Simulation summary

| Formula | Space group | Theory | Energy difference ΔE with respect to the zincblende phase [meV/atom] |
|---|---|---|---|
| SiGe | P$\bar{6}$m2, no. 187 | Tersoff (force field) | -2.24 |